NbO2F (Ima2) | r2SCAN shifted to the HSE06 gap | RI at 589 nm (along a) 2.05 | nb(589 nm) 1.88 | refractive index at 589 nm for light polarized along c 2.23
TaCo2B2 (P21/m) | DFT-r2SCAN | Fermi-level density of states 0.45 per eV per atom
UKCl₆ (C2) | r2SCAN+U | energy above hull (E_hull) 19 meV atom⁻¹ | ρ 2.82 g/cm3
Zr4AuAs (P4/mcc) | DFT-r2SCAN | occupation n_4p per As atom 3.6 | occupied As 4p band centre relative to EF -4.21 eV